First-principles data

crystal & space group & system & method & result \\
\hline
B2 CoHf & Pm-3m & fixed CoIn cell & LAK & mean density of states in a window of roughly ±0.2 eV centred on E$_{F}$ 0.297 states/eV per atom; average Fermi velocity 6.263 10⁵ m/s; spin polarization P close to the Fermi level 75.87 %; maximum spin magnetic moment on a single atom 1.630 μ_B \\
Lu2CCl2 & R-3m & - & SevenNet-l3i5+D3(BJ) (machine-learned potential) & cell volume per atom 20.3 A^3/atom \\
orthorhombic HfMo$_{3}$CN$_{3}$ & Amm2 & - & r2SCAN+SOC & mean density of states in a window of roughly ±0.2 eV centred on E$_{F}$ 0.419 states/eV per atom \\
cubic Sc$_{3}$AlO & Pm-3m & - & HISS+SOC & mean density of states in a window of roughly ±0.2 eV centred on E$_{F}$ 0.584 states/eV per atom \\